Calculations on rhombohedral AgCu2Sn4 (R-3m) with HISS yield a mean atomic volume of 21.4 Å³ per atom.
Calculations on tetragonal In2Sc3Ga2N7 (I4mm) with MACE-MPA-0 (machine-learned potential) yield a mean atomic volume of 11.6 Å³ per atom.